{"formula": "InAuHf", "sg": "F-43m", "case": "elements: metals", "xc": "r2SCAN", "lowest E_f (antisite pair) [eV]": 2.52}
{"formula": "AuTaN2", "sg": "P-1", "case": "elements: metals", "xc": "r2SCAN", "lowest E_f (antisite pair) [eV]": 5.64}
{"formula": "Ta2Pb2Sr7N6", "sg": "C2", "case": "elements: metals", "xc": "r2SCAN+rVV10", "lowest E_f (antisite pair) [eV]": 3.41}
{"formula": "ordered MgTe0.2Se0.6S0.2", "sg": "P1", "xc": "r2SCAN", "remark": "another defect is cheaper", "lowest E_f (antisite pair) [eV]": 6.93}
{"formula": "Y3Pd2", "sg": "P4/mbm", "case": "elements: metals", "xc": "r2SCAN", "lowest E_f (antisite pair) [eV]": 1.65}
{"formula": "CdTl2O2", "sg": "R-3m", "case": "elements: metals", "xc": "r2SCAN", "lowest E_f (antisite pair) [eV]": 1.79}
{"formula": "In3La", "sg": "Pm-3m", "case": "elements: metals", "xc": "r2SCAN", "lowest E_f (antisite pair) [eV]": 2.69}
{"formula": "B20 NiSi", "sg": "P213", "case": "elements: metals", "xc": "r2SCAN", "lowest E_f (antisite pair) [eV]": 1.55}
{"formula": "CsCu2PaS4", "sg": "C2/m", "case": "elements: metals", "xc": "HSE06", "remark": "another defect is cheaper", "lowest E_f (antisite pair) [eV]": 2.96}
{"formula": "IrKTe2", "sg": "R-3m", "case": "elements: metals", "xc": "r2SCAN+rVV10", "lowest E_f (antisite pair) [eV]": 3.49}
{"formula": "TmCo4Sn6", "sg": "I-42m", "xc": "r2SCAN", "lowest E_f (antisite pair) [eV]": 1.42}
{"formula": "NbCu2Si", "sg": "Cmcm", "case": "elements: metals", "xc": "LDA", "lowest E_f (antisite pair) [eV]": 1.12}
{"formula": "Mn3Ga2Al", "sg": "Cmmm", "xc": "r2SCAN", "lowest E_f (antisite pair) [eV]": 0.02}
{"formula": "Ag2BaSiSe2S2", "sg": "C2", "case": "elements: metals", "xc": "r2SCAN", "lowest E_f (antisite pair) [eV]": 1.09}
{"formula": "CoYGe", "sg": "P4/nmm", "case": "elements: metals", "xc": "r2SCAN", "remark": "another defect is cheaper", "lowest E_f (antisite pair) [eV]": 2.54}
{"formula": "HgAs2O6", "sg": "P-31m", "case": "elements: metals", "xc": "r2SCAN+rVV10", "lowest E_f (antisite pair) [eV]": 5.98}
{"formula": "TiK2As2", "sg": "Ibam", "case": "elements: metals", "xc": "r2SCAN", "lowest E_f (antisite pair) [eV]": 3.35}
{"formula": "Re3InN6", "sg": "P63/mcm", "case": "elements: metals", "xc": "r2SCAN", "lowest E_f (antisite pair) [eV]": 8.75}
{"formula": "SrZn5", "sg": "P6/mmm", "case": "elements: metals", "xc": "r2SCAN", "lowest E_f (antisite pair) [eV]": 2.87}
{"formula": "AlTi", "sg": "C2/m", "case": "elements: metals", "xc": "PBEsol", "lowest E_f (antisite pair) [eV]": 0.19}
{"formula": "BiSr2", "sg": "P4/nmm", "xc": "r2SCAN", "lowest E_f (antisite pair) [eV]": 2.97}
{"formula": "cubic Laves phase LaAl2", "sg": "Fd-3m", "case": "elements: metals", "xc": "r2SCAN", "lowest E_f (antisite pair) [eV]": 3.50}
{"formula": "SrPoO3", "sg": "P212121", "xc": "r2SCAN", "lowest E_f (antisite pair) [eV]": 0.80}
{"formula": "Mg5Te4Se", "sg": "R3m", "case": "elements: metals", "xc": "HSE06+D3", "lowest E_f (antisite pair) [eV]": 6.11}
{"formula": "AcAsS", "sg": "Pnma", "case": "elements: metals", "xc": "r2SCAN", "remark": "another defect is cheaper", "lowest E_f (antisite pair) [eV]": 5.04}
{"formula": "InTe2Se", "sg": "P21/m", "xc": "r2SCAN+rVV10", "lowest E_f (antisite pair) [eV]": 0.88}
{"formula": "MgCr2O4", "sg": "Fd-3m", "xc": "r2SCAN+U", "lowest E_f (antisite pair) [eV]": 2.03}
{"formula": "Fe6Ca2O11", "sg": "R32", "case": "elements: metals", "xc": "r2SCAN+U", "lowest E_f (antisite pair) [eV]": -0.93}
{"formula": "Cu2ScSi2", "sg": "I4/mmm", "case": "elements: metals", "xc": "r2SCAN", "lowest E_f (antisite pair) [eV]": 1.55}
{"formula": "CrB-type ScSi", "case": "elements: metals", "xc": "r2SCAN", "lowest E_f (antisite pair) [eV]": 4.83}
{"formula": "InPd7", "sg": "Fm-3m", "case": "elements: metals", "xc": "LDA", "lowest E_f (antisite pair) [eV]": -0.03}
{"formula": "KMgBi", "sg": "P4/nmm", "case": "elements: metals", "xc": "r2SCAN+rVV10", "lowest E_f (antisite pair) [eV]": 2.75}